Relaxed structures from a DFT study of interstitial H at the Ga core of the Lomer edge dislocation in GaAs (F-43m)

They can include metastable forms and reference structures, such as a clean host or a free molecule. Learned potentials proposed many of the starting structures, and made any amorphous part.

The defect in the dipole's cell (As280Ga280H, charge +1), relaxed in r2SCAN:
561
Lattice="19.9079 -20.1493 -2.0116 19.9108 20.1493 1.9971 0 0 16.0337" pbc="T T T"
Ga 19.959 -18.003 -0.004
As 22.067 -16.571 -0.014
As 18.081 -16.512 -0.008
Ga 24.436 -12.275 -0.009
Ga 20.444 -12.249 -0.009
Ga 16.546 -12.14 -0.006
Ga 12.633 -11.98 -0.005
As 26.512 -10.875 -0.009
As 18.534 -10.756 -0.007
As 22.454 -10.81 -0.01
As 10.616 -10.677 -0.004
As 14.638 -10.677 -0.006
Ga 8.638 -6.69 -0.003
Ga 12.589 -6.666 -0.005
Ga 16.497 -6.567 -0.006
Ga 20.366 -6.475 -0.008
Ga 24.375 -6.465 -0.01
Ga 28.464 -6.373 -0.011
Ga 32.574 -6.376 -0.011
As 10.601 -5.351 -0.004
As 6.716 -5.252 -0.003
As 14.502 -5.227 -0.005
As 18.352 -5.038 -0.007
As 22.315 -5.026 -0.009
As 26.353 -4.972 -0.01
As 34.685 -4.977 -0.012
As 30.52 -4.852 -0.011
Ga 9.428 -1.287 -0.004
Ga 11.856 -1.265 -0.003
Ga 4.949 -1.241 -0.001
Ga 1.47 -0.773 -0.001
Ga 15.678 -0.822 -0.006
Ga 19.692 -0.744 -0.007
Ga 23.728 -0.699 -0.009
Ga 37.302 -0.707 -0.014
Ga 27.82 -0.62 -0.01
Ga 33.225 -0.622 -0.012
As 19.554 -19.404 1.997
Ga 18.294 -15.094 1.997
Ga 22.266 -15.14 1.994
As 20.334 -13.675 1.994
As 24.349 -13.729 1.995
As 16.478 -13.518 1.998
Ga 18.531 -9.361 1.997
Ga 22.454 -9.363 1.995
Ga 26.499 -9.385 1.995
Ga 30.523 -9.392 1.995
Ga 10.617 -9.336 2.001
Ga 14.624 -9.33 1.997
As 8.605 -8.024 2.003
As 12.619 -8.012 1.997
As 16.578 -7.934 1.998
As 20.469 -7.899 1.996
As 24.462 -7.925 1.994
As 28.509 -7.869 1.994
Ga 10.589 -4.017 2.001
Ga 6.849 -3.902 1.995
Ga 14.389 -3.872 2.003
Ga 18.158 -3.626 1.996
Ga 22.128 -3.595 1.995
Ga 26.218 -3.517 1.994
Ga 34.816 -3.523 1.992
Ga 30.518 -3.359 1.993
As 8.754 -2.487 2.009
As 12.437 -2.527 2.007
As 16.105 -2.215 1.997
As 20.046 -2.149 1.997
As 24.056 -2.117 1.995
As 36.977 -2.122 1.992
As 28.221 -2.022 1.994
As 32.821 -2.023 1.992
Ga 13.082 1.91 2.007
Ga 4.09 2.102 2.035
Ga 17.188 2.097 1.997
Ga 21.195 2.143 1.996
Ga 25.132 2.203 1.996
Ga 35.927 2.206 1.991
Ga 28.795 2.682 1.994
Ga 32.263 2.681 1.993
As 10.683 3.192 2.034
As 6.277 3.481 2.005
As 15.005 3.475 2
As 19.102 3.583 1.997
As 23.071 3.634 1.996
As 26.772 3.931 1.994
As 34.286 3.932 1.992
As 30.529 4.277 1.993
Ga 8.604 7.737 2.006
Ga 12.638 7.736 2.003
Ga 16.708 7.863 1.999
Ga 20.701 7.893 1.997
Ga 24.597 8.001 1.995
Ga 28.513 8.166 1.994
As 10.62 9.255 2.002
As 14.634 9.272 2
As 18.686 9.329 1.998
As 22.609 9.389 1.996
As 26.504 9.464 1.995
Ga 20.744 13.641 1.997
Ga 24.628 13.56 1.995
Ga 16.75 13.673 1.999
As 18.809 15.109 1.998
As 22.757 15.071 1.996
As 5.042 -2.332 2.115
Ga 8.332 2.065 2.097
Ga 19.951 -18.001 4.002
As 22.046 -16.562 4
As 18.075 -16.511 4
Ga 24.433 -12.274 4
Ga 20.442 -12.249 3.999
Ga 16.545 -12.14 4.002
Ga 12.633 -11.98 4.003
As 26.51 -10.874 4
As 18.533 -10.756 4.001
As 22.452 -10.809 3.999
As 10.617 -10.676 4.005
As 14.637 -10.676 4.002
Ga 8.635 -6.687 4.01
Ga 12.592 -6.669 4
Ga 16.5 -6.568 4.004
Ga 20.367 -6.475 4
Ga 24.375 -6.465 3.999
Ga 28.465 -6.372 3.998
Ga 32.576 -6.374 3.998
As 10.605 -5.356 4.003
As 6.727 -5.236 4.012
As 14.504 -5.229 4.006
As 18.353 -5.038 4.001
As 22.316 -5.026 4
As 26.354 -4.972 3.998
As 34.688 -4.975 3.997
As 30.522 -4.851 3.997
Ga 9.41 -1.224 4.014
Ga 11.843 -1.241 4.003
Ga 1.527 -0.752 4.011
Ga 5.561 -0.783 4.029
Ga 15.684 -0.825 4.003
Ga 19.694 -0.744 4.001
Ga 23.729 -0.699 4
Ga 37.318 -0.701 3.995
Ga 27.82 -0.62 3.998
Ga 33.23 -0.621 3.996
As 13.486 0.528 4.009
As 7.778 0.559 3.996
As 3.67 0.699 4.018
As 17.556 0.694 4.001
As 21.587 0.743 4
As 25.624 0.815 4
As 35.429 0.819 3.994
As 29.284 1.343 3.997
As 31.771 1.344 3.997
Ga 10.646 4.691 4.038
Ga 6.409 4.929 4.014
Ga 14.838 4.914 4.008
Ga 18.887 5.005 4.002
Ga 22.853 5.049 4.001
Ga 26.682 5.303 3.998
Ga 34.375 5.305 3.996
Ga 30.529 5.576 3.997
As 8.588 6.233 4.011
As 12.672 6.243 4.016
As 16.799 6.412 4.004
As 20.815 6.473 4.002
As 24.667 6.626 3.999
As 28.518 6.834 3.998
As 32.538 6.836 3.996
Ga 14.638 10.759 4.005
Ga 18.676 10.769 4.004
Ga 22.605 10.777 4.002
Ga 26.515 10.806 4
As 16.674 12.217 4.004
As 20.659 12.231 4.006
As 24.559 12.203 4.003
As 12.628 12.278 4.005
Ga 22.892 16.431 4.036
Ga 18.982 16.536 4.004
As 21.067 17.981 4.01
As 19.555 -19.403 6.005
Ga 18.292 -15.094 6.005
Ga 22.26 -15.135 6.004
As 20.329 -13.671 6.004
As 24.347 -13.73 6.003
As 16.476 -13.517 6.007
Ga 18.532 -9.363 6.006
Ga 22.453 -9.363 6.003
Ga 26.498 -9.383 6.003
Ga 30.523 -9.39 6.002
Ga 10.619 -9.336 6.01
Ga 14.624 -9.33 6.006
As 8.607 -8.024 6.013
As 12.621 -8.012 6.006
As 16.579 -7.936 6.008
As 20.469 -7.899 6.004
As 24.461 -7.924 6.003
As 28.509 -7.868 6.002
Ga 10.614 -4.026 6.009
Ga 6.852 -3.864 6.01
Ga 14.39 -3.865 6.008
Ga 18.162 -3.627 6.005
Ga 22.13 -3.596 6.004
Ga 26.219 -3.517 6.002
Ga 34.826 -3.52 6.001
Ga 30.522 -3.358 6.001
As 8.791 -2.503 6.009
As 12.441 -2.514 6.01
As 5.129 -2.213 6.01
As 16.112 -2.215 6.007
As 20.048 -2.149 6.005
As 24.058 -2.117 6.004
As 36.991 -2.118 5.999
As 28.222 -2.022 6.002
As 32.826 -2.022 6.001
Ga 8.192 1.928 6.017
Ga 13.054 1.915 6.01
Ga 4.061 2.112 6.021
Ga 17.182 2.097 6.006
Ga 21.193 2.143 6.004
Ga 25.131 2.203 6.004
Ga 35.925 2.206 5.999
Ga 28.795 2.681 6.002
Ga 32.261 2.681 6.001
As 10.623 3.125 6.01
As 6.246 3.478 6.013
As 14.994 3.469 6.008
As 19.099 3.582 6.006
As 23.07 3.633 6.004
As 26.771 3.93 6.002
As 34.284 3.932 6
As 30.528 4.277 6.001
Ga 8.601 7.736 6.014
Ga 12.641 7.739 6.017
Ga 16.708 7.863 6.009
Ga 20.702 7.893 6.007
Ga 24.598 8.001 6.004
Ga 28.514 8.167 6.002
As 10.618 9.254 6.011
As 14.636 9.275 6.012
As 18.687 9.329 6.009
As 22.61 9.388 6.006
As 26.504 9.465 6.005
Ga 20.744 13.639 6.019
Ga 24.644 13.569 6.007
Ga 16.754 13.676 6.009
As 18.813 15.112 6.011
As 22.758 15.062 6.042
Ga 19.951 -18.001 8.008
As 22.046 -16.562 8.008
As 18.075 -16.511 8.01
Ga 24.433 -12.274 8.006
Ga 20.443 -12.25 8.01
Ga 16.545 -12.139 8.011
Ga 12.634 -11.981 8.012
As 26.51 -10.874 8.006
As 18.534 -10.756 8.011
As 22.453 -10.809 8.008
As 10.618 -10.678 8.013
As 14.637 -10.675 8.011
Ga 8.636 -6.678 8.014
Ga 12.597 -6.672 8.012
Ga 16.499 -6.566 8.011
Ga 20.368 -6.476 8.009
Ga 24.376 -6.464 8.007
Ga 28.466 -6.372 8.006
Ga 32.579 -6.373 8.005
As 10.613 -5.359 8.013
As 6.729 -5.225 8.014
As 14.504 -5.225 8.012
As 18.355 -5.038 8.01
As 22.316 -5.026 8.008
As 26.355 -4.972 8.007
As 34.693 -4.974 8.005
As 30.524 -4.851 8.006
Ga 9.405 -1.23 8.013
Ga 11.839 -1.237 8.013
Ga 5.563 -0.815 8.015
Ga 15.681 -0.823 8.01
Ga 1.541 -0.739 8.016
Ga 19.693 -0.744 8.009
Ga 23.729 -0.699 8.008
Ga 37.322 -0.699 8.003
Ga 27.82 -0.62 8.006
Ga 33.232 -0.62 8.005
As 7.757 0.539 8.014
As 13.483 0.532 8.011
As 3.682 0.696 8.016
As 17.556 0.694 8.009
As 21.587 0.743 8.008
As 25.624 0.815 8.008
As 35.431 0.818 8.003
As 29.284 1.343 8.006
As 31.77 1.344 8.005
Ga 10.62 4.65 8.013
Ga 6.406 4.926 8.014
Ga 14.83 4.912 8.011
Ga 18.884 5.004 8.01
Ga 22.852 5.048 8.009
Ga 26.682 5.302 8.007
Ga 34.374 5.305 8.004
Ga 30.529 5.576 8.005
As 8.584 6.226 8.014
As 12.655 6.224 8.012
As 16.794 6.408 8.011
As 20.814 6.47 8.01
As 24.666 6.625 8.007
As 28.518 6.833 8.006
As 32.538 6.836 8.005
Ga 14.642 10.764 8.013
Ga 18.678 10.77 8.016
Ga 22.611 10.78 8.01
Ga 26.517 10.807 8.01
As 16.678 12.22 8.013
As 20.662 12.23 8.022
As 24.565 12.207 8.012
As 12.629 12.28 8.013
Ga 19.005 16.548 8.011
Ga 22.979 16.524 8.012
As 21.091 17.998 8.013
As 19.554 -19.404 10.014
Ga 18.294 -15.093 10.014
Ga 22.266 -15.14 10.014
As 20.334 -13.675 10.016
As 24.349 -13.729 10.011
As 16.478 -13.518 10.016
Ga 18.532 -9.362 10.014
Ga 22.454 -9.363 10.012
Ga 26.499 -9.385 10.01
Ga 30.524 -9.392 10.008
Ga 10.619 -9.336 10.016
Ga 14.624 -9.33 10.016
As 8.607 -8.024 10.014
As 12.62 -8.012 10.018
As 16.579 -7.935 10.014
As 20.47 -7.899 10.014
As 24.462 -7.925 10.011
As 28.51 -7.869 10.01
Ga 10.614 -4.026 10.017
Ga 6.852 -3.864 10.017
Ga 14.389 -3.865 10.016
Ga 18.162 -3.627 10.013
Ga 22.13 -3.595 10.012
Ga 26.219 -3.517 10.011
Ga 34.826 -3.52 10.009
Ga 30.521 -3.358 10.01
As 8.791 -2.503 10.016
As 12.441 -2.514 10.016
As 5.129 -2.213 10.021
As 16.112 -2.215 10.013
As 20.048 -2.149 10.013
As 24.058 -2.117 10.012
As 36.991 -2.118 10.007
As 28.223 -2.022 10.011
As 32.826 -2.022 10.008
Ga 8.192 1.928 10.012
Ga 13.053 1.915 10.013
Ga 4.061 2.112 10.011
Ga 17.182 2.096 10.013
Ga 21.193 2.143 10.013
Ga 25.131 2.203 10.012
Ga 35.925 2.207 10.007
Ga 28.795 2.681 10.01
Ga 32.261 2.681 10.009
As 10.623 3.124 10.015
As 6.246 3.478 10.016
As 14.994 3.469 10.014
As 19.099 3.581 10.014
As 23.07 3.633 10.013
As 26.772 3.93 10.011
As 34.284 3.932 10.009
As 30.528 4.277 10.01
Ga 8.601 7.736 10.014
Ga 12.64 7.739 10.008
Ga 16.706 7.86 10.014
Ga 20.703 7.892 10.013
Ga 24.599 7.999 10.012
Ga 28.515 8.165 10.011
As 10.618 9.254 10.015
As 14.635 9.274 10.012
As 18.684 9.323 10.014
As 22.612 9.386 10.012
As 26.506 9.461 10.012
Ga 24.647 13.581 10.012
Ga 16.761 13.68 10.016
Ga 20.771 13.669 10.014
As 18.823 15.119 10.015
As 22.79 15.109 10.013
Ga 19.959 -18.003 12.014
As 22.067 -16.571 12.022
As 18.081 -16.512 12.018
Ga 24.436 -12.275 12.015
Ga 20.444 -12.249 12.018
Ga 16.545 -12.14 12.02
Ga 12.634 -11.98 12.02
As 26.512 -10.875 12.014
As 18.534 -10.755 12.019
As 22.455 -10.81 12.017
As 10.617 -10.676 12.02
As 14.637 -10.676 12.02
Ga 8.635 -6.687 12.018
Ga 12.592 -6.669 12.023
Ga 16.499 -6.568 12.018
Ga 20.367 -6.475 12.017
Ga 24.376 -6.465 12.015
Ga 28.465 -6.373 12.014
Ga 32.576 -6.376 12.013
As 10.605 -5.355 12.023
As 6.727 -5.236 12.015
As 14.504 -5.228 12.017
As 18.353 -5.038 12.018
As 22.316 -5.026 12.017
As 26.354 -4.972 12.015
As 34.687 -4.976 12.012
As 30.522 -4.851 12.014
Ga 9.409 -1.224 12.012
Ga 11.843 -1.241 12.022
Ga 1.527 -0.752 12.021
Ga 5.56 -0.783 12.001
Ga 15.684 -0.825 12.017
Ga 19.694 -0.744 12.018
Ga 23.729 -0.699 12.016
Ga 37.318 -0.701 12.011
Ga 27.82 -0.62 12.015
Ga 33.23 -0.621 12.013
As 13.486 0.528 12.014
As 7.778 0.56 12.034
As 3.67 0.699 12.014
As 17.556 0.694 12.017
As 21.587 0.743 12.017
As 25.624 0.815 12.017
As 35.429 0.819 12.011
As 29.284 1.343 12.015
As 31.771 1.345 12.013
Ga 10.646 4.691 11.988
Ga 6.408 4.929 12.015
Ga 14.837 4.913 12.015
Ga 18.887 5.004 12.017
Ga 22.853 5.048 12.017
Ga 26.683 5.302 12.015
Ga 34.376 5.305 12.013
Ga 30.53 5.576 12.014
As 8.587 6.233 12.017
As 12.671 6.242 12.009
As 16.798 6.41 12.019
As 20.816 6.471 12.017
As 24.667 6.625 12.016
As 28.519 6.833 12.015
As 32.539 6.836 12.013
Ga 14.639 10.76 12.018
Ga 18.678 10.769 12.013
Ga 22.611 10.78 12.015
Ga 26.517 10.807 12.014
As 16.676 12.218 12.018
As 20.662 12.23 12.005
As 24.565 12.207 12.012
As 12.629 12.279 12.02
Ga 19.005 16.548 12.018
Ga 22.979 16.524 12.015
As 21.091 17.997 12.014
As 5.042 -2.332 13.916
Ga 8.332 2.065 13.932
As 19.53 -19.398 14.022
Ga 18.296 -15.094 14.022
Ga 22.271 -15.136 14.021
As 20.336 -13.675 14.021
As 24.356 -13.732 14.02
As 16.48 -13.519 14.023
Ga 18.531 -9.361 14.023
Ga 22.454 -9.363 14.02
Ga 26.499 -9.385 14.019
Ga 30.523 -9.393 14.018
Ga 10.617 -9.336 14.025
Ga 14.624 -9.329 14.024
As 8.605 -8.024 14.024
As 12.619 -8.012 14.026
As 16.578 -7.934 14.023
As 20.469 -7.899 14.022
As 24.462 -7.925 14.02
As 28.51 -7.869 14.019
Ga 10.589 -4.016 14.025
Ga 6.849 -3.901 14.033
Ga 14.388 -3.872 14.021
Ga 18.158 -3.626 14.022
Ga 22.128 -3.595 14.021
Ga 26.218 -3.518 14.019
Ga 34.816 -3.524 14.017
Ga 30.518 -3.359 14.018
As 8.754 -2.486 14.017
As 12.437 -2.527 14.019
As 16.105 -2.215 14.023
As 20.046 -2.149 14.022
As 24.056 -2.117 14.021
As 36.977 -2.122 14.014
As 28.221 -2.022 14.019
As 32.821 -2.023 14.017
Ga 13.081 1.91 14.015
Ga 4.09 2.102 13.997
Ga 17.188 2.096 14.022
Ga 21.195 2.143 14.021
Ga 25.132 2.203 14.021
Ga 35.927 2.206 14.015
Ga 28.796 2.681 14.019
Ga 32.263 2.681 14.018
As 10.683 3.191 13.992
As 6.277 3.481 14.023
As 15.005 3.474 14.023
As 19.102 3.583 14.022
As 23.071 3.633 14.022
As 26.772 3.93 14.019
As 34.286 3.932 14.017
As 30.53 4.277 14.018
Ga 8.604 7.737 14.022
Ga 12.638 7.736 14.021
Ga 16.709 7.863 14.022
Ga 20.702 7.893 14.02
Ga 24.598 8.001 14.019
Ga 28.514 8.167 14.019
As 10.62 9.255 14.024
As 14.634 9.272 14.023
As 18.686 9.329 14.02
As 22.61 9.388 14.018
As 26.504 9.465 14.019
Ga 20.744 13.639 14.008
Ga 24.644 13.569 14.017
Ga 16.753 13.675 14.022
As 18.813 15.111 14.018
As 22.757 15.062 13.984
H 6.705 0.437 16.032
As 13.475 0.53 16.028
As 3.637 0.724 16.033
As 17.554 0.694 16.026
As 21.586 0.743 16.026
As 8.192 0.804 16.031
As 25.624 0.815 16.025
As 35.423 0.82 16.02
As 29.283 1.344 16.023
As 31.769 1.345 16.022
Ga 10.635 4.684 16.03
Ga 6.419 4.928 16.031
Ga 14.838 4.914 16.028
Ga 18.887 5.005 16.026
Ga 22.853 5.049 16.025
Ga 26.683 5.303 16.023
Ga 34.376 5.305 16.021
Ga 30.53 5.576 16.022
As 8.59 6.236 16.03
As 12.668 6.236 16.029
As 16.799 6.412 16.027
As 20.816 6.473 16.026
As 24.667 6.626 16.024
As 28.519 6.834 16.023
As 32.539 6.836 16.021
Ga 14.638 10.759 16.028
Ga 18.676 10.769 16.025
Ga 22.605 10.777 16.023
Ga 26.515 10.806 16.024
As 16.673 12.217 16.027
As 20.659 12.231 16.021
As 24.559 12.203 16.021
As 12.628 12.278 16.029
Ga 22.892 16.431 15.99
Ga 18.982 16.536 16.025
As 21.067 17.981 16.016
